Simulation summary

| Compound | Space group | Case | Method | Remark | Result |
|---|---|---|---|---|---|
| ScAuIn₅ | P4/mmm | - | r²SCAN+SOC | doubtful: it includes the strain energy of another functional's geometry | energy of formation -0.29 eV/atom |
| Pb3Hg2Te5 | R-3m | - | PET-OMat-S (machine-learned potential) | - | volume 32.9 Å³/atom |
| Lu₂FeO₄ | I4/mmm | - | PBEsol | - | density of states within about 0.2 eV of the Fermi level 0.287 states/eV per atom; spin polarisation near the Fermi level -66.31 %; largest spin moment on one atom 2.224 μB |
| C₂H₆Te₂ | P2₁2₁2₁ | - | HSE06+D3(BJ) | - | calculated smallest direct gap 3.133 eV; hole mass (harmonic mean over directions) 1.081 m_e |
| Cu3SbTe4 | Pmm2 | Aem2 order | r2SCAN | doubtful: it includes the strain energy of another functional's geometry | energy of formation -0.05 eV/atom |
| CrRh | Pmma | +1.8% shear strain between [010] and [001] | WC | - | density of states within about 0.2 eV of the Fermi level 1.017 states/eV per atom; mean Fermi velocity 3.444 10⁵ m/s |
| NbO2 | I41/amd | -1.5% biaxial strain in the (001) plane | r2SCAN | - | density of states within about 0.2 eV of the Fermi level 0.215 states/eV per atom; energy relative to the unstrained cell 13.25 meV/atom; mean in-plane stress, positive in tension -12.08 GPa |
| CdSiCl₆ | R-3 | - | GW (G₀W₀@r²SCAN) | - | calculated band gap 4.62 eV |
| CaCoCu₄O₆ | Pmm2 | - | PBEsol | - | energy of formation -1.02 eV/atom |
| NaLa₂TlSe₃S | C2/m | C2/m order with 42% unlike pairs | vdW-DF2 | doubtful: it includes the strain energy of another functional's geometry | energy relative to the Pm order 7.212 meV/atom |
| BaAl₄Se₇ | C2/c | - | MACE-MPA-0 (machine-learned potential) | - | lowest optical phonon at the zone centre (negative if imaginary) 21.09 cm⁻¹ |
| MgGaAlSe₂TeS | P1 | - | LDA | - | calculated smallest direct gap 1.790 eV |
| LuAu₂ | P6/mmm | +1.2% uniaxial strain along [0001] | HSE06 | - | volume 21.2 Å³/atom |
| In3BNAs3 | Cm | - | PBEsol | - | energy of formation 0.09 eV/atom |
| calcium copper oxychloride | I4/mmm | - | PBEsol | - | energy of formation -2.14 eV/atom |
| Cs₂NpI₆ | Fm-3m | - | HSE06 | doubtful | mean electron mass 2.72 m_e |
| ScPd₆Pb₂ | P-62m | - | r2SCAN | - | bulk modulus 120 GPa |
| Pd₂TeSeS₂ | P1 | +0.5% biaxial strain in the (001) plane | r2SCAN | - | energy relative to the unstrained cell 0.535 meV/atom; mean in-plane stress, positive in tension 0.743 GPa |
| Nb₂RuCo₃ | R-3m | - | PBEsol | - | density of states within about 0.2 eV of the Fermi level 1.486 states/eV per atom |
| Na₂MnSnO₄ | P2/m | spins alternating (001) planes | HSE06 | - | net moment 0.00 μB/atom |
| Sr₃Li₂Zn₂Sb₄ | P-3m1 | - | PBEsol | - | shear modulus (Hill average) 16.86 GPa; Young's modulus (Hill average) 44.41 GPa; elastic constant C11 85.67 GPa; elastic constant C12 20.40 GPa; elastic constant C13 24.59 GPa; elastic constant C33 57.40 GPa |
| Ba₂SnTiO₆ | Fm-3m | -4.5% uniaxial strain along [110], other dimensions held | GW (G₀W₀@PBE) | - | calculated smallest direct gap 4.984 eV |
| Ti12CO3N2 | Cmm2 | at 5 GPa | HSE06 | - | volume 11.9 Å³/atom |
| SnV4CGe4 | I-4m2 | on the lattice of SnSi4CGe4 | PBEsol | - | net moment 0.31 μB/atom |